Simulation summary

r2SCAN run on Y₂Ge₂O₇ [C2/m] finished: electron density of states mass = 0.46 m_e, effective density of conduction states at 300 K = 7.8e+18 per cm³, distance to the next conduction band = 1.61 eV, hole mass = 3.9 m_e, hole density of states mass = 6.4 m_e, effective density of valence states at 300 K = 4.1e+20 per cm³
r2SCAN+rVV10 run on C₈H₈O₆Zn [C2/c] finished: electron density of states mass = 6.7 m_e, effective density of conduction states at 300 K = 4.3e+20 per cm³, distance to the next conduction band = 0.00 eV, hole mass = 10 m_e, hole density of states mass = 13 m_e, effective density of valence states at 300 K = 1.1e+21 per cm³
r2SCAN+rVV10 run on C₇H₇NO₅S [P-1] finished: electron density of states mass = 6.3 m_e, effective density of conduction states at 300 K = 3.9e+20 per cm³, distance to the next conduction band = 0.07 eV, hole mass = 5.3 m_e, hole density of states mass = 7.6 m_e, effective density of valence states at 300 K = 5.3e+20 per cm³
r2SCAN+rVV10 run on C₁₄H₁₁ClN₂O [P-1] finished: electron density of states mass = 8.7 m_e, effective density of conduction states at 300 K = 6.4e+20 per cm³, distance to the next conduction band = 0.08 eV, hole mass = 13 m_e, hole density of states mass = 11 m_e, effective density of valence states at 300 K = 8.9e+20 per cm³
r2SCAN+U+rVV10 run on MnThBr₆ [P-31m] finished: electron density of states mass = 7.2 m_e, effective density of conduction states at 300 K = 4.8e+20 per cm³, distance to the next conduction band of its spin = 0.53 eV, hole mass = 6.0 m_e, hole density of states mass = 9.0 m_e, effective density of valence states at 300 K = 6.8e+20 per cm³
r2SCAN+rVV10 run on MgMn₃Te₄ [P-4m2] finished: electron density of states mass = 1.9 m_e, effective density of conduction states at 300 K = 6.4e+19 per cm³, distance to the next conduction band of its spin = 0.09 eV, hole mass = 3.5 m_e, hole density of states mass = 6.7 m_e, effective density of valence states at 300 K = 4.4e+20 per cm³
r2SCAN+rVV10 run on C₇H₁₀FO₇PS [P-1] finished: electron density of states mass = 13 m_e, effective density of conduction states at 300 K = 1.2e+21 per cm³, distance to the next conduction band = 0.01 eV, hole mass = 22 m_e, hole density of states mass = 14 m_e, effective density of valence states at 300 K = 1.3e+21 per cm³
r2SCAN+rVV10 run on Cs₂CaPuI₆ [Fm-3m] finished: electron density of states mass = 0.54 m_e, effective density of conduction states at 300 K = 9.9e+18 per cm³, distance to the next conduction band of its spin = 0.00 eV, distance to the conduction bottom of the other spin = 0.41 eV, hole mass = 35 m_e, hole density of states mass = 11 m_e
r2SCAN run on BaLaCuS₃ [Pnma] finished: electron density of states mass = 1.1 m_e, effective density of conduction states at 300 K = 2.8e+19 per cm³, distance to the next conduction band = 0.21 eV, hole mass = 2.0 m_e, hole density of states mass = 1.7 m_e, effective density of valence states at 300 K = 5.5e+19 per cm³
r2SCAN+rVV10 run on CsRbNa₂Cl₄ [P2/m] finished: electron density of states mass = 0.43 m_e, effective density of conduction states at 300 K = 7.1e+18 per cm³, distance to the next conduction band = 0.65 eV, hole mass = 3.0 m_e, hole density of states mass = 4.9 m_e, effective density of valence states at 300 K = 2.7e+20 per cm³
r2SCAN run on Mg₂CoCr₃S₈ [R-3m] finished: electron density of states mass = 1.5 m_e, effective density of conduction states at 300 K = 4.4e+19 per cm³, distance to the next conduction band of its spin = 0.42 eV, hole mass = 5.0 m_e, hole density of states mass = 9.9 m_e, effective density of valence states at 300 K = 7.8e+20 per cm³
r2SCAN run on Pr₂(HPO₃)₃·H₂O [P2₁/c] finished: electron density of states mass = 8.8 m_e, effective density of conduction states at 300 K = 6.5e+20 per cm³, distance to the next conduction band = 0.00 eV, hole mass = 26 m_e, hole density of states mass = 16 m_e, effective density of valence states at 300 K = 1.6e+21 per cm³